Simulation summary

1. 4H-SiC (P6$_3$mc, #186), Pt$_{\mathrm{i}}$, 4H polytype, charge +1, spin 1/2, about C1 symmetry, nucleus: Si with 4 C at 1.85 to 1.93 Å and 1 Pt at 2.53 Å, 1.87 Å from the atom with the most spin: DFT-HSE06 (remark: the isotropic part lacks core polarization) weakest principal silicon-29 hyperfine coupling 14.2 MHz, ²⁹Si hyperfine parameter A$_2$ (principal values ordered by magnitude) 15.0 MHz, ²⁹Si HF tensor principal value A$_{ii}$ (largest in magnitude) 17.0 MHz
2. Si-I, (Bi$_{\mathrm{Si}}$–v$_{\mathrm{Si}}$) defect complex, charge -1, spin 1, about C3v symmetry, nucleus: Si with 4 Si at 2.36 to 2.37 Å, 2.36 Å from the atom with the most spin, mean of 6 alike: DFT-HSE06 (remark: the isotropic part lacks core polarization) weakest principal silicon-29 hyperfine coupling -3.00 MHz, ²⁹Si hyperfine parameter A$_2$ (principal values ordered by magnitude) -3.60 MHz, ²⁹Si HF tensor principal value A$_{ii}$ (largest in magnitude) -9.21 MHz